With HISS, we obtain for a Si dangling bond (backed by three Si) near the interface of HfO2 on Si(001) (0.7 Å into the Si from interface 2, the lower (001) face of Si against HfO2, total charge 0, reaction: Si-F + H2O → Si-OH + HF) (remark: one path at one site in one model; an end point may not be fully relaxed; the path dips below its end; not checked against measurements) an energy of the final state relative to the neutral passivated site alone and H2O in the gas of -0.30 eV.
Calculations on a Si dangling bond (backed by two Si and one O) near the interface of Al2O3 on Si(001) (0.6 Å into the Si from interface 2, the lower (001) face of Si against Al2O3, total charge 0, reaction: Si-F + H2O → Si-OH + HF) with HSE06 hybrid DFT (remark: one path at one site in one model; an end point may not be fully relaxed; the path dips below its end; not checked against measurements) yield an energy of the final state relative to the neutral passivated site alone and H2O in the gas of 0.64 eV.